Simulation summary

Crystal & Space group & Theory & Hole mass (in the ab plane) [m_e] & Hole mass (along c) [m_e] \\
\hline
Cu2Mg2Ca3As4 & P-3m1, trigonal & r²SCAN & 0.19 & 13 \\